Calculated properties

crystal	system	method	vF (Fermi-surface average) [×10⁵ m/s]
epsilon-HfH2	r2SCAN structure	r2SCAN meta-GGA	6.36